Crystal & Symmetry & Case & Functional & Near-Fermi-level density of states (DOS, window half-width ≈ 0.2 eV) [states/eV per atom] & Shear modulus (VRH average) [GPa] & Hill-averaged Young's modulus [GPa] & Elastic stiffness constant C11 [GPa] & Elastic stiffness constant C12 [GPa] & Elastic stiffness constant C13 [GPa] \\
\hline
ZrPd2Sb & P6_3/mmc & same cell size and shape as ZrNi2Sb & PBEsol & 0.536 & 80.51 & 223.0 & 463.8 & 337.7 & 234.5 \\